{"compound": "C9H14CdN3NaO10", "space_group": "No. 2", "method": "r2SCAN+rVV10", "number of electrons in occupied 2p states per N atom": 3.8, "occupied N 2p band center relative to the valence band maximum [eV]": -5.02, "number of electrons in occupied 1s states per H atom": 0.6, "occupied H 1s band center relative to the valence band maximum [eV]": -5.18}
{"compound": "Ag1 Cu1 In2 Pd2 Zr2", "space_group": "No. 115", "method": "DFT (r2SCAN)", "number of electrons in occupied 4d states per Ag atom": 9.7, "occupied Ag 4d band center relative to the Fermi level [eV]": -5.53, "number of electrons in occupied 5s states per In atom": 1.2, "occupied In 5s band center relative to the Fermi level [eV]": -6.40, "number of electrons in occupied 5p states per In atom": 2.6, "occupied In 5p band center relative to the Fermi level [eV]": -2.89}
{"compound": "B2 Fe1 O6 Pb1", "space_group": "No. 148", "method": "r2SCAN+U", "number of electrons in occupied 2p states per B atom": 1.0, "occupied B 2p band center relative to the Fermi level [eV]": -5.49, "number of electrons in occupied 2p states per O atom": 5.0, "occupied O 2p band center relative to the Fermi level [eV]": -3.97}
{"compound": "Al1 Ge1 Pt1", "space_group": "No. 216", "method": "DFT (r2SCAN)", "number of electrons in occupied 4p states per Ge atom": 2.7, "occupied Ge 4p band center relative to the Fermi level [eV]": -3.95}
{"compound": "B1 Pd4 Pt2 Y2", "space_group": "No. 139", "method": "DFT (r2SCAN)", "number of electrons in occupied 4d states per Y atom": 1.9, "occupied Y 4d band center relative to the Fermi level [eV]": -3.84, "number of electrons in occupied 4d states per Pd atom": 9.3, "occupied Pd 4d band center relative to the Fermi level [eV]": -3.76, "number of electrons in occupied 5d states per Pt atom": 8.9, "occupied Pt 5d band center relative to the Fermi level [eV]": -4.04}
{"compound": "Cr1 Mo1 Pt6", "space_group": "No. 123", "method": "DFT (r2SCAN)", "number of electrons in occupied 4d states per Mo atom": 5.1, "occupied Mo 4d band center relative to the Fermi level [eV]": -3.55, "number of electrons in occupied 3d states per Cr atom": 4.9, "occupied Cr 3d band center relative to the Fermi level [eV]": -1.85, "number of electrons in occupied 5d states per Pt atom": 8.9, "occupied Pt 5d band center relative to the Fermi level [eV]": -3.85}
{"compound": "La2CuFeO6", "space_group": "R-3", "method": "r2SCAN+U", "number of electrons in occupied 5d states per La atom": 1.1, "occupied La 5d band center relative to the valence band maximum [eV]": -3.24, "number of electrons in occupied 4f states per La atom": 0.2, "occupied La 4f band center relative to the valence band maximum [eV]": -2.41, "number of electrons in occupied 3d states per Cu atom": 9.0, "occupied Cu 3d band center relative to the valence band maximum [eV]": -4.69}
{"compound": "Ba2 O6 Se1 Yb1", "space_group": "No. 225", "method": "DFT (r2SCAN)", "number of electrons in occupied 4p states per Se atom": 1.7, "occupied Se 4p band center relative to the valence band maximum [eV]": -7.11, "number of electrons in occupied 2p states per O atom": 4.9, "occupied O 2p band center relative to the valence band maximum [eV]": -3.49}
{"compound": "ordered Ba0.25Sr0.75CoO3", "space_group": "No. 1", "method": "r2SCAN+U", "number of electrons in occupied 5p states per Ba atom": 5.9, "occupied Ba 5p band center relative to the valence band maximum [eV]": -10.26, "number of electrons in occupied 3d states per Co atom": 6.9, "occupied Co 3d band center relative to the valence band maximum [eV]": -3.29, "number of electrons in occupied 2p states per O atom": 5.0, "occupied O 2p band center relative to the valence band maximum [eV]": -2.28}
{"compound": "I4 La1 Na1", "space_group": "No. 10", "method": "r2SCAN+rVV10", "number of electrons in occupied 5d states per La atom": 1.7, "number of electrons in occupied 4f states per La atom": 0.2, "occupied La 4f band center relative to the valence band maximum [eV]": -0.83, "number of electrons in occupied 5p states per I atom": 5.4, "occupied I 5p band center relative to the valence band maximum [eV]": -1.22}
{"compound": "Co1 Ge1", "space_group": "No. 12", "method": "DFT (r2SCAN)", "number of electrons in occupied 3d states per Co atom": 8.0, "occupied Co 3d band center relative to the Fermi level [eV]": -2.28, "number of electrons in occupied 4s states per Ge atom": 1.4, "occupied Ge 4s band center relative to the Fermi level [eV]": -9.79, "number of electrons in occupied 4p states per Ge atom": 2.8, "occupied Ge 4p band center relative to the Fermi level [eV]": -5.17}
{"compound": "Ga1 La4 N1 Si1", "space_group": "No. 63", "method": "DFT (r2SCAN)", "number of electrons in occupied 5d states per La atom": 1.8, "occupied La 5d band center relative to the Fermi level [eV]": -1.98, "number of electrons in occupied 4f states per La atom": 0.2, "occupied La 4f band center relative to the Fermi level [eV]": -1.78, "number of electrons in occupied 4s states per Ga atom": 1.3, "occupied Ga 4s band center relative to the Fermi level [eV]": -5.69}